tetragonal (P42/nmc) HfO2 with Al on 6.25% of the cation sites and Ta on 6.25% of the cation sites, clamped to the polar phase's (001) plane at +2% biaxial strain, in its own lowest orientation, one quasi-random Hf28Al2Ta2O64 cell | r2SCAN+rVV10 (remark: the tetragonal cell is distorted, and is tetragonal only on average) | effective number of nearest neighbors of O 2.9 | mean O bond length 2.080 Å
amorphous phase of In-Ga-Zn-O with 3:1:1 cation stoichiometry, O atom (neighbours Zn at 1.95 Å (which has 4 O), In at 2.08 Å (4 O), In at 2.20 Å (6 O), Zn at 2.22 Å (5 O); 2.69 Å from the defect) at an O vacancy holding one H (charge +1; as H on metal; the missing O was bonded to 1 In and 3 Zn; nearest metals In at 2.0 Å, Zn at 2.1 Å, Zn at 2.2 Å, Zn at 2.7 Å and Zn at 3.2 Å) | DFT (r2SCAN) (remark: such values missed their lab check; a learned potential made the glass) | ¹⁷O C_Q 5.04 MHz | quadrupolar asymmetry parameter η_Q 0.24
cubic lithium magnesium palladium antimonide LiMgPdSb (F-43m, #216), crystal structure from r2SCAN | r2SCAN + spin-orbit coupling + Boltzmann transport with a constant mean free path (remark: not checked against measurements; the lattice has imaginary phonons at 295 K in one or more functionals) | [ρ(B) − ρ(0)]/ρ(0) (orbital, B ⊥ J, mean of three axes, Bλ = 100 T nm) 2.9 % | [ρ(B) − ρ(0)]/ρ(0) (orbital, B ⊥ J, mean of three axes, Bλ = 1000 T nm) 110 % | relative resistivity change from orbital motion in a longitudinal magnetic field, averaged over three axes at Bℓ = 100 T nm 1.7 % | relative resistivity change from orbital motion in a longitudinal magnetic field, averaged over three axes at Bℓ = 1000 T nm 25 %
amorphous SiO2 with 4.1 OH/nm², reaction Ru(dmbd)(CO)3 → Ru(dmbd)(CO)2* + CO (Ru(dmbd)(CO)3 = tricarbonyl(2,3-dimethylbutadiene)ruthenium) at a full inhibitor layer of acetic acid (bound by AcOH + OH* → C2H3O2* + H2O; 3.4 per nm²), less one molecule per cell,, surface cell area 1.45 nm², p = 10 Pa | transition-state theory on r2SCAN+rVV10 (remark: not checked against measurements; one patch of a glass that a learned potential made; the slab has a lower form; with estimated vibrations) | log10(ν / s⁻¹) of the reaction out of the adsorbed state at 250 °C 12.7 | log10[k(250 °C)/s⁻¹] for the adsorbed precursor state reacting -4.0